Calculated properties

According to transition-state theory on HSE06-D3(BJ)//r2SCAN+rVV10 (no better than guessing on published processes), the initial uptake of SiCl4 with no inhibitor on bare Si(100), with buckled dimers (p(2×2)) versus methylated amorphous SiO2 (a model of SiOCH), with 2.8 Si-CH3 and 1.4 OH per nm² (precursor at 10 Pa) (remark: r2SCAN+rVV10 missed its lab check on sticking probabilities; first steps on ideal surfaces, not a film's selectivity; one patch of a glass that a learned potential made; the slab may have a lower form; this approach missed its lab check on selectivity; uptake on bare Si may be too low) has a log10 of the uptake rate on bare Si over that on SiOCH (400 °C) of 6.2, a log10 of the uptake rate on bare Si over that on SiOCH (500 °C) of 5.6 and a log10 of the uptake rate on bare Si over that on SiOCH (600 °C) of 5.0.